First-principles data

compound, system, theory, remark, result
Ir(111)-(2×2) with 0.25 ML of O in fcc sites, "C atom (bonded to 2 H and 2 C; one of 2 alike) of intact adsorbed BuSH, θ = 0.98 nm⁻²", r2SCAN on r2SCAN+rVV10 geometries, the hole is probably overscreened in this small cell, "Q_Bader of C (final state, incl. core-hole charge) -1.06 e; Bader electrons gained by the adsorbate upon core-hole creation (overestimates the charge transfer) 0.31"
α-quartz silica, "V_O–F_O complex, lowest-energy configuration for each charge state", r²SCAN, its two charges lie on unlike sites or axes; not checked against measurements, (0/−) level relative to the valence band maximum 4.57 eV; ∂(ε(0/-1) − E_VBM)/∂P -69 meV/GPa; d[E_C − ε(0/-1)]/dP 162 meV/GPa
gas-phase dissociation SiMe3(dmae)⁺ → SiMe2(dmae)⁺ + CH3, dmae: 2-dimethylaminoethoxo, ωB97M-V//ωB97X-D3(BJ), not checked against measurements, E_diss at 0 K 0.35 eV
"HfO₂ (amorphous, 6.7 surface OH per nm²)", "Cl atom (in ClF, which has no bond to the surface; bonded to F) of reacted ClF3 (split into ClF (with no bond to the surface) and 2 × F (on Hf)), θ = 0.84 nm⁻²", r2SCAN ΔSCF on r2SCAN+rVV10 geometries, "not checked against measurements; one small patch, and a learned potential made the glass; other products may be lower; less sure, as electrons probably drifted into a level that the hole pulls down", ΔE_B(Cl 2p3/2) relative to Cl bound to 3 F in ClF₃(g) -7.55 eV; core-hole screening part of the Cl 2p3/2 CLS relative to Cl coordinated to 3 F in an isolated ClF₃ molecule -1.87 eV